First-principles data

RbNiF6 [R-3m] by r2SCAN meta-GGA → average volume per atom 14.5 Å³ per atom
carbon dioxide [#62], at 2 GPa by TPSSh → calculated minimum direct band gap 8.221 eV